Calculated properties

[r2SCAN meta-GGA] Lu3IrO6 (R-3), fixed Sc3IrO6 cell: mean distance to the nearest neighbour = 2.051 Å, mean distance from the Lu site to its 6 nearest neighbours = 2.151 Å
[r2SCAN meta-GGA] Mo5Al2C3 (R-3m), on the lattice of Cr5Al2C3: mean distance to the nearest neighbour = 2.147 Å, mean distance from the Mo site to its first shell of neighbours = 2.059 Å
[r2SCAN+rVV10] VMo2TaSe8 (P3m1), fixed VMo2TaS8 cell: mean distance to the nearest neighbour = 2.497 Å, mean distance from the Se site to its 3 nearest neighbours = 2.497 Å
[r2SCAN meta-GGA] CNb2 (P-3m1), on the lattice of CV2: mean distance to the nearest neighbour = 2.049 Å, mean distance from the Nb site to its 3 nearest neighbours = 2.049 Å
[HSE06 hybrid DFT] KBa2O6I (R-3), +1.6% uniaxial strain along [11-20], other dimensions held: mean distance to the nearest neighbour = 2.110 Å, shortest distance from Ba to its first shell of neighbours = 2.703 Å, longest distance from Ba to its first shell of neighbours = 3.291 Å
[r2SCAN meta-GGA] cobalt pernitride (P21/c), fixed IrN2 cell: mean distance to the nearest neighbour = 1.532 Å, mean distance from the Co site to its 6 nearest neighbours = 2.104 Å
[DFT (PBEsol)] Ag2MnGeS4 (I-4), spin spiral with a rotation angle of 120°: mean distance to the nearest neighbour = 2.321 Å
[r2SCAN meta-GGA] Rb3KZn2Pb2 (Pm), -2.25% biaxial strain in (001), no Poisson relaxation: mean distance to the nearest neighbour = 3.202 Å, shortest distance from Zn to its first shell of neighbours = 2.643 Å, longest distance from Zn to its first shell of neighbours = 2.644 Å
[DFT (PBEsol)] V3Te4 (C2/m), +3% shear strain between [100] and [010]: mean distance to the nearest neighbour = 2.634 Å, shortest distance from Te to its first shell of neighbours = 2.597 Å, longest distance from Te to its first shell of neighbours = 2.873 Å
[r2SCAN meta-GGA] NiSi2P3 (Imm2), +3% strain along [001], no Poisson relaxation: mean distance to the nearest neighbour = 2.233 Å, shortest distance from Si to its first shell of neighbours = 2.273 Å, longest distance from Si to its first shell of neighbours = 2.295 Å
[DFT (PBEsol)] MgZr2Pt9 (P4/mmm), fixed MgTi2Pt9 cell: mean distance to the nearest neighbour = 2.741 Å, mean distance from the Zr site to its 12 nearest neighbours = 2.767 Å
[DFT (PBEsol)] Nd2MnReSi2 (P-4m2), fixed Nd2MnReGe2 cell: mean distance to the nearest neighbour = 2.645 Å, mean distance from the Si site to its 4 nearest neighbours = 2.458 Å